Calculated properties

* clean Cu(100), surface Cu atom (bonded to 8 Cu, and to O of the adsorbate; 0.1 Å above the adsorbate-free surface's top heavy atom; one of 4 alike) beside intact adsorbed OH, surface concentration Γ = 0.99 nm⁻²: PBEsol ΔSCF on r2SCAN+rVV10 geometries Cu 2p3/2 binding energy (referenced to the Fermi level, calibrated to one measured line) 932.38 eV, E_B(Cu 2p3/2) − E_B(substrate Cu 2p3/2) -0.43 eV
* clean W(110), Cu atom (in C5H7CuO2; bonded to 2 O, and to 2 W of the surface) of the adsorbed product of the step Cu(acac)2 → Cu(acac)* + acac*, surface concentration Γ = 0.88 nm⁻²: PBEsol ΔSCF on r2SCAN+rVV10 geometries (remark: its lab check passed, but had no case like this; its calibration, in a metal, may not carry over; the product may have lower forms; less sure for a transition metal in a compound) Cu 2p3/2 binding energy (referenced to the Fermi level, calibrated to one measured line) 932.52 eV
* bare Cu2O(111), surface Cu atom (bonded to O, and to Cl of the adsorbate; 0.6 Å below the adsorbate-free surface's top heavy atom) beside reacted SiHCl3 (split into Cl2HSi (on Cu and O) and Cl (on Cu)), coverage 0.81 per nm²: HSE06 ΔSCF on r2SCAN+rVV10 geometries (remark: its lab check passed, but had no case like this; another termination may be more stable; the surface is metastable, as it has a lower form; includes a rearrangement of the slab; its calibration, in a metal, may not carry over; other products may be lower; less sure for a transition metal in a compound) E_B(Cu 2p3/2) (adsorbate-free surface E_vac = 0, calibrated to one experimental line) 937.88 eV
* Si(100)-(2×1):H with H–Si–Si–H dimers, Cu atom (in C5H12CuNO; bonded to O and N, and to 2 Si of the surface) of the adsorbed product of the step Si-H* + Cu(dmap)2 → Si-Cu(dmap)* + Hdmap (dmap = 1-dimethylamino-2-propoxo), surface concentration Γ = 0.85 nm⁻²: HSE06 ΔSCF on r2SCAN+rVV10 geometries (remark: its lab check passed, but had no case like this; its calibration, in a metal, may not carry over; the product may have lower forms; less sure for a transition metal in a compound) E_B(Cu 2p3/2) (adsorbate-free surface E_vac = 0, calibrated to one experimental line) 937.53 eV